pristine (0001) facet of α-phase Al2O3, surface Al atom (bonded to 3 O, and to F of the adsorbate; 0.2 Å above the adsorbate-free surface's top heavy atom) beside intact adsorbed octafluorocyclobutane, adsorbed at a surface density of 0.73 × 10¹⁴ per cm² / HSE06 ΔSCF on r2SCAN+rVV10 geometries (remark: its lab check passed, but had no case like this; its calibration, in a metal, may not carry over) / Al 2p3/2 XPS binding energy referred to the vacuum level of the surface before adsorption and calibrated to a single measured peak 79.04 eV